RuCo3Si8 (C2/m) / AM05 (remark: doubtful: it includes the strain energy of another functional's geometry) / E_form -0.5 eV atom⁻¹
PtPdNi2Ge4 (Pm) / PBEsol / E_form -0.4 eV atom⁻¹
SrPbSn2O6 (P4/mmm) / PBEsol / E_form -1.9 eV atom⁻¹
orthorhombic MnTlNiO4 (Imma) / PBE+U / E_form -1.5 eV atom⁻¹
monoclinic ordered Sn0.4Ge0.6S0.2Se0.8 (Cm) / PBEsol / E_form -0.3 eV atom⁻¹
monoclinic ordered CsCuCl1.5Br1.5 (Cm) / PBEsol / E_form -1.1 eV atom⁻¹
tetragonal K2PdF4 (I4/mmm) / vdW-DF-cx / E_form -2.2 eV atom⁻¹
tetragonal In2ScAlO6 (P4/mmm) / PBE (remark: doubtful: it includes the strain energy of another functional's geometry) / E_form -1.8 eV atom⁻¹